With DFT (PBEsol), we obtain for Cd2Pb2SnS5 (space group R3m) a Debye temperature from elastic wave velocities of 236.4 K.